Simulation summary

DFT-PBEsol run on B3N2P (C222), carbon atom occupying a nitrogen lattice site (C_N) (site 3 of 3), substituted fraction x = 1/8 (remark: doubtful: the cell isn't fully relaxed) finished: substitution energy = 2.30 eV
BEEF-vdW run on BiAs3S6 (P21/m), tellurium atom occupying a sulfur lattice site (Te_S) (site 1 of 6), substituted fraction x = 1/24 (remark: doubtful: it includes the strain energy of another functional's geometry) finished: substitution energy = 0.11 eV
DFT (LDA) run on Ge13Si3 (R3m), Al substituting for Ge (site 9 of 13), 1 in 39 (remark: doubtful: it includes the strain energy of another functional's geometry) finished: substitution energy = 0.30 eV
DFT (r2SCAN) run on Sc4RhPd3 (P4/mmm), silver atom occupying a palladium lattice site (Ag_Pd) (next to 6 Pd and 8 Sc), substituted fraction x = 1/12 finished: substitution energy = 1.32 eV
AM05 run on VPd2Ag (P4/mmm), copper atom occupying a palladium lattice site (Cu_Pd), substituted fraction x = 1/16 (remark: doubtful: it includes the strain energy of another functional's geometry) finished: substitution energy = 0.60 eV
DFT (LDA) run on silver orthothiophosphate (Ag3PS4) (Pmn21), calcium atom occupying a silver lattice site (Ca_Ag) (site 2 of 2), substituted fraction x = 1/12 (remark: doubtful: it includes the strain energy of another functional's geometry) finished: substitution energy = -2.41 eV
vdW-DF2 run on In4Ga3P3Sb4 (P1), aluminum atom occupying an indium lattice site (Al_In) (site 2 of 4), substituted fraction x = 1/8 (remark: doubtful: it includes the strain energy of another functional's geometry) finished: substitution energy = -0.68 eV
r2SCAN+D3(BJ) run on V2Pt2S3Se5 (Cm), tellurium atom occupying a sulfur lattice site (Te_S) (site 2 of 3), substituted fraction x = 1/6 finished: substitution energy = 0.84 eV
DFT-PBEsol run on α-cristobalite germanium(IV) oxide, niobium atom occupying a germanium lattice site (Nb_Ge), substituted fraction x = 1/8 finished: substitution energy = -1.41 eV
hybrid DFT (HSE06) run on YZn6Ga2 (P4/mmm), La substituting for Y, 1 in 4 (remark: doubtful) finished: substitution energy = -0.38 eV
LAK run on B2 CoAl (Pm-3m), Rh substituting for Co, 1 in 16 (remark: doubtful: it includes the strain energy of another functional's geometry) finished: substitution energy = -1.21 eV
hybrid DFT (HSE06) run on CaRh6As4 (P-6m2), bismuth atom occupying an arsenic lattice site (Bi_As) (9-fold site), substituted fraction x = 1/12 finished: substitution energy = 1.98 eV
vdW-DF2 run on WMo2S3Se3 (P3m1), vanadium atom occupying a molybdenum lattice site (next to 3 S and 3 Se), substituted fraction x = 1/8 (remark: doubtful: it includes the strain energy of another functional's geometry) finished: substitution energy = -0.15 eV
SevenNet-l3i5 (machine-learned potential) run on strontium tin oxide (SrSnO3) (C2221), nitrogen atom occupying an oxygen lattice site (N_O) (site 1 of 4), substituted fraction x = 1/24 finished: substitution energy = 4.64 eV
hybrid DFT (HSE06) run on BeZn3Se4 (I-42m), gallium atom occupying a beryllium lattice site (Ga_Be), substituted fraction x = 1/4 (remark: doubtful: it includes the strain energy of another functional's geometry) finished: substitution energy = 2.02 eV
DFT (r2SCAN) run on HfNb2Al2 (P4/mbm), silicon atom occupying an aluminum lattice site (Si_Al), substituted fraction x = 1/12 finished: substitution energy = -1.33 eV
hybrid DFT (HSE06) run on A15 Mo3Ge, tungsten atom occupying a molybdenum lattice site (W_Mo), substituted fraction x = 1/24 finished: substitution energy = 0.44 eV
DFT-PBEsol run on MgMnPt2 (P4/mmm), zinc atom occupying a manganese lattice site (Zn_Mn), substituted fraction x = 1/8 (remark: not the ground state) finished: substitution energy = -0.76 eV
rev-vdW-DF2 run on IrNiSe4 (C2/m), tellurium atom occupying a selenium lattice site (Te_Se) (next to 2 Ir and 1 Ni), substituted fraction x = 1/24 (remark: doubtful: it includes the strain energy of another functional's geometry) finished: substitution energy = 0.42 eV
DFT-PBEsol run on Ti3Pt (Pm-3n), As substituting for Ti, 1 in 24 finished: substitution energy = -0.31 eV
SOGGA run on MgScCu2 (Fm-3m), cadmium atom occupying a magnesium lattice site (Cd_Mg), substituted fraction x = 1/8 finished: substitution energy = -0.11 eV
BEEF-vdW run on SrMg9Ag2 (P6/mmm), indium atom occupying a silver lattice site (In_Ag), substituted fraction x = 1/12 (remark: doubtful: it includes the strain energy of another functional's geometry) finished: substitution energy = 0.12 eV
PET-OMat-S (machine-learned potential) run on Sr2MgAg (P4/mmm), tin atom occupying a magnesium lattice site (Sn_Mg), substituted fraction x = 1/8 finished: substitution energy = -1.44 eV
SOGGA run on chalcopyrite MgSiP2 (I-42d), Ru substituting for Mg, 1 in 10 finished: substitution energy = 2.26 eV